Computed values

With DFT-PBEsol, we obtain for LiIr3(100) (space group Imm2) (8.0 Å slab) a surface energy of 2.89 J/m2.
With rev-vdW-DF2, we obtain for tungsten diphosphide(100) (space group C2/m) (7.4 Å slab) (remark: doubtful: it includes the strain energy of another functional's geometry) a surface energy of 1.86 J/m2.
Calculations on hexagonal niobium disilicide(0001) (4.4 Å slab) with DFT-PBEsol yield a surface energy of 2.40 J/m2.
Calculations on PtPdSi2(100) (space group Pmn2_1) (5.4 Å slab) with MACE-MPA-0 (machine-learned potential) yield a surface energy of 1.39 J/m2.
With WC, we obtain for the (11-20) surface of Li2HfF6 (space group P-31m) (7.5 Å film) (remark: doubtful: it includes the strain energy of another functional's geometry) a surface energy of 1.08 J/m2.
Calculations on TiCoSi(010) (space group Pnma) (5.5 Å slab) with DFT (LDA) (remark: doubtful: it includes the strain energy of another functional's geometry) yield a surface energy of 2.93 J/m2.
With DFT-PBEsol, we obtain for CoPtSi2(001) (space group P2_1) (9.4 Å slab) a surface energy of 1.42 J/m2.
Calculations on the (010) surface of orthorhombic PtSi (space group Pnma) (7.3 Å film) with DFT-PBEsol yield a surface energy of 1.85 J/m2.
With AM05, we obtain for beta-NaFeO2-type magnesium silicon nitride(100) (13.2 Å slab) (remark: doubtful: it includes the strain energy of another functional's geometry) a surface energy of 2.07 J/m2.
Calculations on HfZrCN(11-20) (space group R3m) (4.9 Å slab) with SevenNet-l3i5 (machine-learned potential) yield a surface energy of 2.93 J/m2.
With DFT-PBE, we obtain for B32 lithium aluminide(110) (9.0 Å slab) a surface energy of 0.74 J/m2.
Calculations on the (110) surface of Cs2AgGaF6 (space group Fm-3m) (9.5 Å film) with DFT-PBE yield a surface energy of 0.28 J/m2.
Calculations on chalcopyrite AGS(110) (7.9 Å slab) with PET-OMAD-S (machine-learned potential) yield a surface energy of 0.40 J/m2.
With PBE+rVV10L, we obtain for YIn2N3(010) (space group Immm) (4.8 Å slab) (remark: doubtful: it includes the strain energy of another functional's geometry) a surface energy of 0.95 J/m2.
Calculations on omega-zirconium(0001) (5.2 Å slab) with DFT-PBEsol yield a surface energy of 2.26 J/m2. Measurements on Zr (α (hcp), P63/mmc) find a mean surface energy of 1.9 J/m².
Calculations on PtNiSi2(010) (space group Pmc2_1) (17.6 Å slab) with optB88-vdW (remark: doubtful: it includes the strain energy of another functional's geometry) yield a surface energy of 2.20 J/m2.
Calculations on CoNiAl2(110) (space group P4/mmm) (8.2 Å slab) with PET-OMat-S (machine-learned potential) yield a surface energy of 1.76 J/m2.
With DFT-r2SCAN, we obtain for Ta3Mo3N4(110) (space group P4mm) (6.5 Å slab) (remark: doubtful: it includes the strain energy of another functional's geometry) a surface energy of 2.45 J/m2.
Calculations on the (110) surface of ZrSSe (space group Imma) (8.0 Å film) with DFT-PBE yield a surface energy of 0.42 J/m2.
With DFT-PBEsol, we obtain for CdZnSSe(11-20) (space group R3m) (8.1 Å slab) a surface energy of 0.41 J/m2.
With DFT-PBEsol, we obtain for the (111) surface of L12 PtFe3 (space group Pm-3m) (8.6 Å film) (remark: doubtful: it includes the strain energy of another functional's geometry) a surface energy of 2.48 J/m2.
With DFT-PBE, we obtain for tetragonal scheelite bismuth orthovanadate(001) (5.8 Å slab) (remark: doubtful: it includes the strain energy of another functional's geometry) a surface energy of 0.39 J/m2.
With PET-MAD-S 1.6 (machine-learned potential), we obtain for the (100) surface of Sr2TiSnO6 (space group I4/m) (5.7 Å film) a surface energy of 1.10 J/m2.
Calculations on L12 FeNi3(111) (space group Pm-3m) (4.0 Å slab) with MACE-MPA-0 (machine-learned potential) yield a surface energy of 1.85 J/m2.
With PET-OMat-S (machine-learned potential), we obtain for Fe2Co3Al(110) (space group P4/mmm) (8.1 Å slab) a surface energy of 2.21 J/m2.
Calculations on TaNbN2(100) (space group Imm2) (8.8 Å slab) with DFT-PBEsol yield a surface energy of 3.34 J/m2.
Calculations on CoNi2Si6(100) (space group Immm) (5.7 Å slab) with PET-OMat-S (machine-learned potential) yield a surface energy of 1.45 J/m2.
With DFT-PBEsol, we obtain for CuPt-type InGaP2(11-20) (6.1 Å slab) (remark: doubtful: it includes the strain energy of another functional's geometry) a surface energy of 0.78 J/m2.
Calculations on nickel monoaluminide(001) (space group P2_13) (4.6 Å slab) with EAM (force field) yield a surface energy of 1.83 J/m2.
Calculations on orthorhombic nickel monogermanide(010) (space group Pnma) (3.5 Å slab) with DFT-PBE (remark: doubtful: it includes the strain energy of another functional's geometry) yield a surface energy of 1.27 J/m2.
Calculations on B2NP(11-20) (space group R3m) (5.8 Å slab) with DFT-PBEsol yield a surface energy of 0.20 J/m2.
With PET-MAD-S 1.6+D3(BJ) (machine-learned potential), we obtain for Sr2CaF6(11-20) (space group P-3m1) (3.9 Å slab) a surface energy of 0.69 J/m2.